We ran DD-r²SCAN on N on C's site next to interstitial N in 4H-SiC (P63mc) (on the quasi-cubic site of C, net spin 1 μB at charge +1 and 0 μB at charge 0, in a metastable form at charge 0) (remark: it has rearranged away from the named sites; such values missed their lab check) and found that its vertical emission energy for recombination of a conduction band electron with the defect in charge state +1 is 0.75 eV, its optical ionization energy (vertical) for electron detrapping from charge 0 is 3.03 eV, its photon energy of vertical emission on hole capture at charge 0, if radiative is 0.47 eV and its vertical photoionisation energy for hole release from charge state +1 is 2.75 eV. When the aqueous cleavage of the Si-Sb bond of SiH2(OH)-SbH2 (a cluster model of antimony-doped silicon) by water (helped by NH3) (3 further explicit waters, etchant at 1 mol/L, associative path) is calculated with PBE0-D3(BJ)/SMD//B3LYP-D4 (remark: this method missed its lab check; the change with temperature is unreliable), the log₁₀(k_TST/s⁻¹) per bond (80 °C, [etchant] = 1 M) is 3.7. When an ordered monolayer of the carboxylic acid C7H6O2 (R-COOH → RCOO* + ½ H2, R = phenyl) on clean (110) facet of NiAl (3.46 molecules per nm², 2 per cell) is calculated with r²SCAN+rVV10 on rev-vdW-DF2 geometries (remark: this kind of calculation missed its lab check; such changes were mostly too negative), the work function change upon coating is -2.08 eV. When V_O near the a-Al2O3/bixbyite-In2O3(001) interface (5.1 Å into the amorphous Al2O3 from interface 2, at a site bonded to 3 Al, Fermi level at the VBM of bixbyite In2O3, against O2 molecules) is calculated with HSE (remark: one site in one model; not checked against measurements), the E_f (q = +1) is 3.10 eV and the E_f (q = 0) is 6.79 eV. We ran r²SCAN+rVV10 on the reaction Si-O + HCl → Si-Cl + H-O of one molecule with one Si-O bond in BPSG dielectric containing three boron and two phosphorus atoms per 14 silicon atoms (represented by Si28B6P4O75) (at one 1.61 Å bond picked as typical, with the attacked Si bonded to 4 O, and the leaving O to 2 Si at an angle of 147° to the bond) (remark: the glass is a bond-switching model) and found that its ZPE correction to the energy of the reactant complex (relative to the isolated molecule and pristine glass) is 0.06 eV and its reaction-energy zero-point correction ΔZPE (free gas and pristine glass as reference) is 0.14 eV. When SiCl4 adsorbed on Si-terminated CoSi2(111) precovered with 3.4 (Cp) per nm² (1.49 nm² cell) is calculated with r²SCAN+rVV10//rev-vdW-DF2 (remark: the same calculation in rev-vdW-DF2 missed its lab check on clean surfaces; the search may have missed a lower arrangement of the layer; the clean surface's cell may differ in width), the E_ads − E_ads(clean surface), positive if weaker is -0.04 eV. When the reaction AlH3(N(CH3)3)* → AlH3* + N(CH3)3* on Al-terminated γ-TiAl(110) precovered with 19.0 Ti per nm² (1.37 nm² cell) is calculated with rev-vdW-DF2 (remark: the surface itself rearranges; the layer rearranges into a lower form than its reference), the Al–N distance in the transition state, breaking bond is 3.18 Å, the ν_imag of the transition state (magnitude, slab frozen) is 41 cm-1 and the zero-point energy correction to the forward activation energy is -0.09 eV. We ran transition-state theory with Eckart tunneling on ωB97M-V//ωB97X-D3(BJ) on the gas-phase ligand exchange W((CH3)3CN)2(N(CH3)2)2 + Si2H6 → WH((CH3)3CN)2(N(CH3)2) + CH3N(CH3)SiH2SiH3 (remark: not checked against measurements) and found that its high-pressure-limit log₁₀(reaction efficiency per collision) at 100 °C is -13.4, its high-pressure-limit log₁₀(reaction efficiency per collision) at 200 °C is -12.1, its high-pressure-limit log₁₀(reaction efficiency per collision) at 300 °C is -11.2 and its high-pressure-limit log₁₀(reaction efficiency per collision) at 400 °C is -10.6. We ran HSE on N substituting for O complexed with antisite Zn on the Ga sublattice in InGaZnO4 (P2/m) (with its cations ordered, on the O site with 1 Ga + 3 In neighbours at a mean 2.15 Å, net spin 1 μB at charge +3 and 2 μB at charge +2, in a metastable form at charge +2) (remark: it has rearranged away from the named sites; an unsure charge correction; such values missed their lab check) and found that its ΔE_rel at q = +3, initial geometry q = +2 is 1.05 eV, its Huang-Rhys parameter for charge state +3, from the relaxed geometry of charge state +2 is 43, its effective harmonic phonon energy of the q = +3 potential energy curve in the +3/+2 configuration coordinate diagram is 20 meV, its effective harmonic phonon energy of the q = +2 potential energy curve in the +3/+2 configuration coordinate diagram is 18 meV and its 0 K emission peak width (FWHM) for capture of a VBM hole by the +2 charge state is 0.45 eV. When dissociation of adsorbed cyclo[CCHCHCHCH] into adsorbed cyclo[CCCHCHCH] and adsorbed H on the Si/Ti-terminated C54-TiSi2(131) slab (axis convention a < b < c) is calculated with rev-vdW-DF2, the C–H distance in the transition state, breaking bond is 1.44 Å, the ν_imag of the transition state (magnitude, slab frozen) is 1091 cm-1, the Bader charge on the adsorbate in the transition state (net) is -1.81 e and the zero-point energy correction to the forward activation energy is -0.19 eV. When perovskite-phase CaTiO3 with 1 magnesium and 2 niobium co-substituted for titanium in every 8 formula units (lowest arrangement found, stress-free, space group P1) is calculated with r²SCAN+rVV10 (remark: not checked against measurements), the fractional contribution of oxygen to the valence band edge is 0.95, the fractional contribution of titanium to the conduction band edge is 0.72, the fractional contribution of niobium to the conduction band edge is 0.20 and the fractional contribution of oxygen to the conduction band edge is 0.07. We ran LAK with a full core hole on r²SCAN geometries on an O atom (neighbours Zn at 1.93 Å (which has 4 O), Zn at 1.98 Å (4 O), Zn at 2.03 Å (4 O), In at 2.25 Å (5 O)) in amorphous InZnO_x (In/Zn = 1/3) (defect-free, quenched sample 7, 1 eV broadening, energy scale calibrated to ZnO's measured peak) (remark: such values missed their lab check; a learned potential made the glass) and found that its O K-edge XAS peak position (5th of 5 peaks) is 547.2 eV. When Si3N4 (P31c) (α-Si3N4-type structure, in shear on (11-20) along [0001], other stresses relaxed) is calculated with r²SCAN (remark: not checked against measurements; the indices depend on the axes' setting, which may be turned 180° about c from the usual one), the critical engineering shear strain at the stress peak is 28 %. When an In atom (bonded to 5 O; to 6 O without the defect; 2.81 Å from the defect) at interstitial H (charge -1; as H on metal; nearest metals In at 1.9 Å, In at 1.9 Å, In at 2.8 Å, Ga at 3.0 Å and Ga at 3.1 Å) in amorphous In-Ga-Zn oxide (In:Ga:Zn = 2:3:1) is calculated with HSE06 on r²SCAN geometries (remark: such values missed their lab check, which had only other elements; a learned potential made the glass; usually not the lowest form at this charge; includes a lasting rearrangement of the glass), the quadrupole coupling constant C_Q of ¹¹⁵In is 232 MHz. When an O atom (bonded to 2 In and 2 Ga; 2.13 Å from the defect) at an O vacancy with one H 3.6 Å away (charge -1; as H on metal; the missing O was bonded to 1 In and 2 Ga; the metals nearest to the vacant site are In at 1.5 Å, Ga at 1.7 Å, In at 2.5 Å, Ga at 3.0 Å and Ga at 3.3 Å) in amorphous InGaO_x (In/Ga = 1/2) is calculated with r²SCAN (remark: not checked against measurements; a learned potential made the glass; metals trap two of the electrons, and in HSE06 such forms are almost never as stable as charge +1; without the cell's charged background, about 0.2 eV higher per unit of positive charge; with the core hole its sign may differ), the initial-state O 1s binding energy relative to the average for oxygen in the defect-free film is 0.35 eV and the defect-induced initial-state shift in the O 1s binding energy of the same atom is -0.01 eV. When O substituting for N complexed with O substituting for N in w-AlN (charge -2, C1 symmetry, atom: the defect's O with the longer distance to its nearest Al, with 3 Al as neighbours) is calculated with r²SCAN, the on-site force constant along the stiffest axis (all other atoms fixed) is 32.3 eV/Å², the on-site force constant along the intermediate principal axis (all other atoms fixed) is 20.0 eV/Å² and the on-site IFC (softest axis, other atoms fixed) is 8.00 eV/Å². When the gas-phase ligand exchange SiHBr3 + SiH4 → SiH2Br2 + SiH3Br is calculated with ωB97M-V//ωB97X-D3(BJ) (remark: not checked against measurements), the activation enthalpy at 298 K relative to the separated reactants on the singlet surface is 184.4 kJ/mol. We ran ωB97X-D3(BJ) on the protonolysis reaction Al(CH3)2Cl + CH3CH(CH3)OH → Al(CH3CH(CH3)O)(CH3)Cl + CH4 in the gas phase and found that its molar reaction entropy ΔrS at T = 298 K and p = 1 bar is -49.2 J/(mol K) and its zero-point vibrational energy contribution to the heat of reaction is 1.2 kJ/mol. When C substituting for O complexed with Hf substituting for Zr in m-ZrO2 (charge +4, at a 3-fold site of O, C1 symmetry, local vibrational mode: the 3rd highest of 3) is calculated with r²SCAN (remark: the structure may be metastable in r2SCAN; may lie within the host's longitudinal optical band), the fraction of the mode's kinetic energy on one O atom 1.32 Å from the defect C atom is 0.43, the fraction of the mode's kinetic energy on one O atom 1.30 Å from the defect C atom is 0.39 and the proportion of the vibrational mode's kinetic energy localised on the carbon of the defect is 0.14. We ran GGA-PBEsol on In interstitial migration in cubic Sc2O3 (path: the lowest for long-range travel, charge +1) (remark: not checked against measurements) and found that its activation barrier for hopping is 1.45 eV. When Al on Hf's site next to Sn on Hf's site in monoclinic HfO2 (P21/c) (charge 0, spin 1/2, about C1 symmetry, nucleus: O with 1 Al at 1.85 Å and 2 Hf at 2.04 to 2.13 Å, 2.64 Å from the atom with the most spin) is calculated with HSE (remark: a lower, rearranged state exists), the ¹⁷O A_iso is -6.80 MHz, the ¹⁷O anisotropic hfi parameter (A∥ − a)/2 is -6.06 MHz, the nuclear quadrupole coupling constant of ¹⁷O is -1.11 MHz, the nuclear quadrupole coupling asymmetry η is 0.41, the spin density integrated over the atom's Voronoi cell is 0.033 electrons and the PAW-sphere s spin population of the atom is 0.001 electrons. When the reaction Ru(dmbd)(CO)3* → Ru(CO)3* + dmbd* on Ru(10-15) precovered with 5.9 NH per nm² (1.69 nm² cell, dmbd: 2,3-dimethylbutadiene) is calculated with RPBE//rev-vdW-DF2 (remark: the layer rearranges into a higher form than its reference, and a lower one may exist; an adsorbed state may be short-lived; the search may have missed a lower arrangement of the layer), the reaction barrier measured from the adsorbed reactant is 0.50 eV. When Ir substituting for Cd in zinc-blende CdS is calculated with r²SCAN with HSE06 band edges (remark: spin-orbit coupling matters here, and is left out; less sure for a partly filled d or f shell; a charge may not be stable; an unsure finite-size correction), the (+2/+3) defect level above the top of the valence band is 0.12 eV and the (+2/+3) defect level below the bottom of the conduction band is 1.98 eV. We ran PBEsol ΔSCF on r²SCAN+rVV10 geometries on a Si atom (bonded to 4 F, and to O of the surface) of intact adsorbed SiF4 on (0001)-oriented wurtzite-phase ZnO, surface-hydroxylated to 5.6 bridging OH groups/nm² (coverage 0.92 per nm²) (remark: its lab check passed, but had no case like this; the slab has an unscreened polarization field; the slab's own field lowers the top's lines by roughly 0.2 eV against the substrate's; a bond of the surface opens) and found that its Si 2p3/2 BE (vs. E_vac of the adsorbate-free surface, one-point calibration to experiment) is 106.90 eV. When Ta substituting for Hf complexed with Y substituting for Zr in ordered Hf0.5Zr0.5O2 (Pc) (polar orthorhombic phase, Hf and Zr in alternate (001) planes, charge +1, spin 1/2, about C1 symmetry, nucleus: Y with 8 O at 2.19 to 3.02 Å, part of the defect, 2.38 Å from the atom with the most spin) is calculated with PBEsol on HSE06 geometries (remark: a lower, rearranged state exists; the isotropic part lacks core polarization), the isotropic hyperfine constant a of yttrium-89 is 1.06 MHz and the Y-89 axial HFCC b (A∥ = a_iso + 2b) is -0.54 MHz. We ran binary-encounter-Bethe (BEB) theory on G0W0 levels//ωB97X-D3(BJ) on gaseous BH3(py) (name: trihydrido(pyridine)boron) (remark: not checked against measurements) and found that its total electron-impact ionization cross section at 70 eV is 16.2 Å², its total electron-impact ionization cross section at 100 eV is 15.7 Å², its total electron-impact ionization cross section at 200 eV is 12.4 Å², its total electron-impact ionization cross section at 500 eV is 7.23 Å² and its total electron-impact ionization cross section at 1000 eV is 4.37 Å². When AlH2(CH2CHCH2)* → AlH(CH2CHCH2)* + H* on the Al-terminated Ni2Al3(10-11) surface is calculated with RPBE//rev-vdW-DF2 (remark: this method puts whole depositions too far uphill), the reaction energy with each species adsorbed separately is -0.34 eV. When the reaction Ni(tmeda)* → Ni(CH3N(CH3)CH2CHN(CH3)CH3)* + H* on Ni/Si-terminated NiSi(010) (axes b < a < c) (tmeda: tetramethylethylenediamine) is calculated with harmonic transition-state theory on rev-vdW-DF2 (remark: this method missed its lab check on barriers; the barrier may be too low, as DFT didn't follow the whole path; the barrier may be far too high, as the path may not begin at the reactant's lowest pose), the base-10 logarithm of the forward reaction rate constant in s⁻¹ at 200 °C is 3.6, the base-10 logarithm of the forward reaction rate constant in s⁻¹ at 300 °C is 5.7, the base-10 logarithm of the forward reaction rate constant in s⁻¹ at 400 °C is 7.2 and the log₁₀(k_−1/s⁻¹), reverse step, per site with θ = 1 for each reacting adsorbate, T = 300 °C is 0.6. We ran HISS on Ni substituting for Y in cubic Y2O3 (Ia-3) (on the Y site with 6 O neighbours at a mean 2.28 Å, net spin 0 μB at charge +1 and 1 μB at charge 0) (remark: a lower electronic state was found; the host also self-traps holes; such values missed their lab check) and found that its vertical photoionisation energy for hole release from charge state +1 is 2.78 eV. We ran rev-vdW-DF2 on r²SCAN+rVV10 geometries on one Ne atom in non-crystalline GeS2 (at one cell's bottleneck, in a ring of 9 Ge and 9 S atoms, centred 2.63 Å from the nearest atom of the undisturbed glass, closest contact Ne to S 2.94 Å) (remark: not checked against measurements; a learned potential made the glass) and found that its percolation barrier for permeation through the glass, measured from the free gas is 0.14 eV and its Ea for diffusion (highest transition state on the easiest route through the glass vs. the most stable site) is 0.21 eV. When Nd-doped wurtzite GaN with Nd on 33.3% of cation sites (stress-free, one quasi-random Ga32Nd16N48 cell) is calculated with r²SCAN (remark: not checked against measurements), the kt2 (electromechanical coupling) is 4.0 %. We ran GGA-PBEsol on the band of the torsion of OH bonded to Hf (one mode per cell) at the reacting site before the step Hf-O-H* + ZnEt2 → Hf-O-ZnEt* + C2H6 (earlier: HfCl4 binds at O-H and loses Cl as HCl, then H2O replaces the grafted group's Cl with OH, releasing HCl (three times)) on α-cristobalite SiO2(101) with 4.9 single silanols per nm² (1.6 nm² cell) (remark: not checked against measurements; less sure, as it couples to atoms that were held) and found that its IR intensity per cell from the dynamic dipole normal to the surface is 13 km/mol.